Calculated properties

GGA-PBEsol run on V5Al (Cmmm) finished: formation energy = -0.10 eV atom⁻¹
optPBE-vdW run on Cu5SbAs2Se8 (P1), pair in the middle configuration (remark: doubtful: it includes the strain energy of another functional's geometry) finished: pair interaction energy E_int (negative values indicate attraction) = -0.574 eV
GGA-PBEsol run on BaFeSi3 (I4mm) (remark: without LO-TO splitting) finished: ω_max(Γ) = 328 cm⁻¹
GGA-PBEsol run on Co2CuAl3 (P4/mmm), (101) surface, 5.4 Å film finished: mean NN distance = 2.408 angstrom, height difference between the highest and lowest nuclei in the film = 4.519 angstrom, shortest interatomic distance = 2.348 angstrom
HSE run on Ag2SnSTe2 (Cmc21) finished: unit-cell parameter a = 13.53 angstrom, b = 7.602 angstrom, c-axis length = 7.098 angstrom, calculated density = 5.658 g/cm3, mean NN distance = 2.603 angstrom, shortest interatomic distance = 2.504 angstrom
r2SCAN+SOC run on Ir2ZnGa(110) surface (P4/mmm), 6.4 Å thick finished: E_surf = 1.94 J m⁻²
r2SCAN+rVV10 run on CoPt3 (Pm-3m), zinc on the cobalt site, 1 out of 8 finished: electronic density of states near the Fermi level (within about 0.4 eV) = 0.790 states/eV per atom, spin polarisation in the vicinity of the Fermi level = -17.22 %, maximum site-projected spin moment = 2.264 μ_B
r²SCAN run on Ba2Pt4InSn(10-10) surface (P-3m1), 8.0 Å thick (remark: doubtful) finished: electronic density of states near the Fermi level (within about 0.2 eV) = 0.358 states/eV per atom